{"formula": "Si5C3", "sg": "P3m1", "xc": "optB88-vdW", "density of electronic states g(E) within roughly 0.4 eV on either side of the Fermi level [states/eV per atom]": 0.211}
{"formula": "SnGe7", "sg": "C2/m", "xc": "PBEsol", "density of electronic states g(E) within roughly 0.4 eV on either side of the Fermi level [states/eV per atom]": 0.063}
{"formula": "Pd5Si", "sg": "Cmcm", "case": "neutral interstitial oxygen (O_{i}), 36-atom simulation cell", "xc": "HISS", "density of electronic states g(E) within roughly 0.4 eV on either side of the Fermi level [states/eV per atom]": 0.408}
{"formula": "Nb2CN", "sg": "P3m1", "case": "neutral Nb vacancy (site 2 of 4), 32-atom cell", "xc": "HSE06", "density of electronic states g(E) within roughly 0.4 eV on either side of the Fermi level [states/eV per atom]": 0.265}
{"formula": "ScTaRuIr", "sg": "F-43m", "case": "neutral ruthenium-on-scandium antisite (RuSc), 32-atom simulation cell", "xc": "PBEsol", "density of electronic states g(E) within roughly 0.4 eV on either side of the Fermi level [states/eV per atom]": 0.689}
{"formula": "Sc2CoNiGa10", "sg": "P4/mmm", "case": "neutral Sc-on-Ga antisite (next to 2 Co, 7 Ga and 2 Sc), 28-atom cell", "xc": "r²SCAN", "density of electronic states g(E) within roughly 0.4 eV on either side of the Fermi level [states/eV per atom]": 0.334}
{"formula": "MgTiPdIn", "sg": "P4mm", "xc": "r2SCAN+SOC", "density of electronic states g(E) within roughly 0.4 eV on either side of the Fermi level [states/eV per atom]": 0.729}
{"formula": "1T-HfTe2", "sg": "P-3m1", "case": "magnesium substitutional on hafnium (MgHf), 1 of 9 replaced", "xc": "r2SCAN+rVV10", "density of electronic states g(E) within roughly 0.4 eV on either side of the Fermi level [states/eV per atom]": 0.278}
{"formula": "Ba3Au4Cu2", "sg": "C2/m", "xc": "HSE12s", "density of electronic states g(E) within roughly 0.4 eV on either side of the Fermi level [states/eV per atom]": 0.337}
{"formula": "IrZn15", "sg": "P-6m2", "xc": "r²SCAN", "density of electronic states g(E) within roughly 0.4 eV on either side of the Fermi level [states/eV per atom]": 0.217}
{"formula": "V4C3", "sg": "Cmmm", "case": "neutral vanadium vacancy defect (Va_{V}) (5-fold site), 28-atom simulation cell", "xc": "HSE06", "density of electronic states g(E) within roughly 0.4 eV on either side of the Fermi level [states/eV per atom]": 0.389}
{"formula": "Pt2CuIn", "sg": "I4/mmm", "case": "neutral copper vacancy defect (VCu), 32-atom simulation cell", "xc": "r²SCAN", "density of electronic states g(E) within roughly 0.4 eV on either side of the Fermi level [states/eV per atom]": 0.301}
{"formula": "MgPt5As", "sg": "P4/mmm", "case": "silver substitutional on magnesium (AgMg), 1 of 4 replaced", "xc": "r²SCAN", "density of electronic states g(E) within roughly 0.4 eV on either side of the Fermi level [states/eV per atom]": 0.493}
{"formula": "La8Si5As", "sg": "I-4", "xc": "r²SCAN", "density of electronic states g(E) within roughly 0.4 eV on either side of the Fermi level [states/eV per atom]": 0.624}
{"formula": "CeOsSi3", "sg": "I4mm", "case": "neutral silicon vacancy defect (VSi) (5-fold site), 25-atom simulation cell", "xc": "HSE06", "density of electronic states g(E) within roughly 0.4 eV on either side of the Fermi level [states/eV per atom]": 0.459}
{"formula": "CrPd4Au4", "sg": "I4/mmm", "xc": "PBEsol", "remark": "not the ground state", "density of electronic states g(E) within roughly 0.4 eV on either side of the Fermi level [states/eV per atom]": 0.810, "spin polarization near EF [%]": 42.97, "largest single-site spin moment (m_max) [μB]": 3.156}
{"formula": "Ti3HfCN3", "sg": "Amm2", "case": "zirconium substitutional on titanium (ZrTi) (next to 1 C and 5 N), 16.7% Zr doping", "xc": "LDA", "density of electronic states g(E) within roughly 0.4 eV on either side of the Fermi level [states/eV per atom]": 0.353}
{"formula": "Cr3N2", "sg": "C2/m", "xc": "r2SCAN+rVV10", "density of electronic states g(E) within roughly 0.4 eV on either side of the Fermi level [states/eV per atom]": 0.783}
{"formula": "BaPd2Bi3", "sg": "R-3m", "case": "neutral Ba vacancy, 24-atom cell", "xc": "PBEsol", "density of electronic states g(E) within roughly 0.4 eV on either side of the Fermi level [states/eV per atom]": 0.491}
{"formula": "Ti4Ag4Cu4Al3Ga", "sg": "P-43m", "xc": "TM", "density of electronic states g(E) within roughly 0.4 eV on either side of the Fermi level [states/eV per atom]": 0.555}
{"formula": "ScZr2Al", "sg": "P4/mmm", "xc": "r2SCAN+SOC", "density of electronic states g(E) within roughly 0.4 eV on either side of the Fermi level [states/eV per atom]": 0.956}
{"formula": "Ti5Mo3", "sg": "Pmm2", "case": "neutral molybdenum-on-titanium antisite (MoTi) (site 4 of 4), 32-atom simulation cell", "xc": "r²SCAN", "density of electronic states g(E) within roughly 0.4 eV on either side of the Fermi level [states/eV per atom]": 1.325}
{"formula": "Ga2NAs", "sg": "Pm", "case": "phosphorus substitutional on nitrogen (PN) (site 3 of 3), 1 of 6 replaced", "xc": "r²SCAN", "density of electronic states g(E) within roughly 0.4 eV on either side of the Fermi level [states/eV per atom]": 0.069}
{"formula": "TiTa2Mo", "sg": "Immm", "case": "Sn substituting for Ta, 1 in 18", "xc": "r2SCAN+rVV10", "remark": "doubtful: the average over energy may be far from the value at the Fermi level itself, and can even change the other way", "density of electronic states g(E) within roughly 0.4 eV on either side of the Fermi level [states/eV per atom]": 1.017}
{"formula": "LaPt2ZnSi", "sg": "P4/nmm", "case": "neutral interstitial carbon (C_{i}), 30-atom simulation cell", "xc": "PBEsol", "density of electronic states g(E) within roughly 0.4 eV on either side of the Fermi level [states/eV per atom]": 0.559}
{"formula": "Y6Li2Cu10Sn3Ge9", "sg": "P2", "case": "two solute atoms far from each other", "xc": "r2SCAN+D3(BJ)-ATM", "density of electronic states g(E) within roughly 0.4 eV on either side of the Fermi level [states/eV per atom]": 0.304, "defect–defect interaction energy (negative if attractive) [eV]": -0.074}
{"formula": "Ir3Rh15Al16Ga2", "sg": "C2/m", "case": "far pair", "xc": "HSE06", "density of electronic states g(E) within roughly 0.4 eV on either side of the Fermi level [states/eV per atom]": 0.231}
{"formula": "GaSn7Si6Ge10", "sg": "P1", "case": "two solute atoms far from each other", "xc": "LDA", "remark": "doubtful", "density of electronic states g(E) within roughly 0.4 eV on either side of the Fermi level [states/eV per atom]": 0.123}
{"formula": "Cu", "case": "substitutional beryllium (BeCu), 6.25% Be doping", "xc": "PBEsol", "density of electronic states g(E) within roughly 0.4 eV on either side of the Fermi level [states/eV per atom]": 0.302}
{"formula": "PdCoGe", "sg": "P-62m", "case": "Fe substituting for Co, 1 in 9", "xc": "SOGGA", "remark": "not the ground state; doubtful: the cells may differ in a second way, such as a distortion that only some of them made, so their differences needn't come from the stated change", "density of electronic states g(E) within roughly 0.4 eV on either side of the Fermi level [states/eV per atom]": 0.961, "spin polarization near EF [%]": -64.06, "total magnetization of the cell [μB]": 10.53}
{"formula": "La2IrIn8", "sg": "Cmmm", "xc": "MS0", "density of electronic states g(E) within roughly 0.4 eV on either side of the Fermi level [states/eV per atom]": 0.386}
{"formula": "Ag2ZnAlTe4", "sg": "C2", "xc": "rMS-RPBEl", "density of electronic states g(E) within roughly 0.4 eV on either side of the Fermi level [states/eV per atom]": 0.515}